First-principles data

Within DFT (LDA), HgCdAg₂Rb₂Se₄ in No. 21 (remark: doubtful: it includes the strain energy of another functional's geometry) is found to have an E_mix (ref. RbAgHgSe₂ and RbAgCdSe₂, both I4̄m2) of 0.912 meV atom⁻¹.